Calculated properties

Pd6AgZn5 (Immm, no. 71) | r²SCAN | N_4d(EF) of Pd in states/(eV·Pd atom): 0.11 | N_4d(EF) of Ag in states/(eV·Ag atom): 0.045 | N_3d(EF) of Zn in states/(eV·Zn atom): 0.006
CaLa2P2 (P4/mbm, no. 127) | r2SCAN+rVV10 | interband ε2 at 3 eV: 11 | interband ε2 at 5 eV: 6.4
CaV2O6 (C2/m) | r²SCAN | electron m* (∥ b): 4.2 m_0 | effective mass of electrons at an angle of 29° to the normal of the ab plane: 14 m_0 | electron effective mass me* at 29° from a: 38 m_0
Gd2TcGa6 (Fm-3m, no. 225) | r²SCAN | μ_Tc: 1.03 Bohr magnetons